DFT results

CCSD(T)//ωB97X-D3(BJ) predicts that the gas-phase dissociative ionization e⁻ + HfCl3I → HfCl2I⁺ + Cl + 2 e⁻ (remark: not checked against measurements) has a thermochemical reaction threshold ΔE(0 K) of 12.80 eV.